Calculated properties

compound, system, theory, remark, result
hydroxylated (101) face of α-cristobalite SiO2 with 4.9 OH nm⁻² present as single silanols, "band of the antisymmetric Ti-Cl stretch of Cl bonded to Ti (mixed with the bend of OH bonded to Hf and Ti; Hf-O stretch of OH bonded to Hf and Ti; the higher in wavenumber of 2 such; one mode per cell) at the reacting site after the step Hf-O-H* + TiCl4 → Hf-O-TiCl3* + HCl (earlier: HfCl4 binds at O-H and loses Cl as HCl, then H2O replaces the grafted group's Cl with OH, releasing HCl (three times)), computational cell 1.6 nm² in area", PBEsol, the product may have lower forms, mean length of the stretching bonds 2.208 Å
BP (F-43m) with O on 1.56% of the P sites (6.7×10²⁰ cm⁻³), "periodic array of neutral dopants, at the undoped r2SCAN lattice, site symmetry 3m, no spin-orbit coupling", TASK on r2SCAN geometries, not checked against measurements, theoretical mean energy of the majority-spin impurity band in the gap (above the valence band edge) 0.55 eV; theoretical bottom of the majority-spin impurity band in the gap (above the valence band edge) 0.41 eV; theoretical top of the majority-spin impurity band in the gap (above the valence band edge) 0.60 eV; filling of the majority-spin impurity band in the gap 100 %; share on O of the majority-spin impurity band in the gap 6 %; share on O's neighbors of the majority-spin impurity band in the gap 40 %
β-Si3N4(0001) with 6.0 NH2 and 6.0 NH per nm², "those unreacted N-H bonds that were held in place (23 per cell) around the step N-H* + SiHCl3 → N-SiHCl2* + HCl, 1.5 nm² cell", finite-field PBEsol, not checked against measurements; each bond is taken as a local mode, "summed infrared intensity of their stretches (before the step, field normal to the surface) 214 km/mol"
"aqueous conversion of [WOCl2(OH)2(H2O)]⁻ (distorted octahedral, doublet) to [WOCl2(OH)2]⁻ (trigonal bipyramidal, doublet)", balanced with H2O(l), r2SCAN-D4/SMD//B3LYP-D4 with no outer waters, not checked against measurements, standard Gibbs energy change at 25 °C 3.1 kJ/mol
WO2Cl2(g) + (CH3)2NNH2(g) → WO2(CH3N(CH3)NH)Cl(g) + HCl(g), -, ωB97X-D3(BJ), -, "activation entropy at 298 K and 1 bar (from separated reactants, singlet path) -186.5 J/(mol K); zero-point contribution to the activation enthalpy (from separated reactants, singlet path) -8.7 kJ/mol"
aqueous cleavage of the Si-N bond of Si(SiH3)3-NHSiH3 (a cluster model of silicon-rich nitride) by HF with H3O⁺, "3 extra explicit H2O, [preassociated etchant] = 1 M, associative mechanism", ωB97M-V/SMD//B3LYP-D4, "this method missed its lab check; no saddle was found, so a constrained structure stands in for it", "Gibbs energy of the second transition state relative to the separated reactants (Si-N breaks, 25 °C) 3.3 kJ/mol"
Ru(chd)(CO)3 adsorbed on Ru(10-15) precovered with 5.9 O per nm², "1.69 nm² cell, chd: 1,3-cyclohexadiene", rev-vdW-DF2, "a ligand is bound by another atom than usual; the layer rearranges into a higher form than its reference, and a lower one may exist; an adsorbed state may be short-lived; the search may have missed a lower arrangement of the layer", net Bader charge on the adsorbate -0.62 e; work function change on adsorption -0.83 eV; highest harmonic wavenumber of the adsorbate 3106 cm-1
elementary step WCl6* → WCl5* + Cl* on tetragonal WSi2(112) (Si termination) with CH3 pre-adsorbed at 4.8 per nm², slab area 1.24 × 10⁻¹⁴ cm² per cell, RPBE//rev-vdW-DF2, "includes a transfer of charge that depends on the cell, and is probably overstated; the barrier may be too high, as the path starts above the reactants' lowest state; the layer rearranges into a higher form than its reference, and a lower one may exist; the reactant is unbound in this method, so this means little", activation barrier from the adsorbed reactant 0.72 eV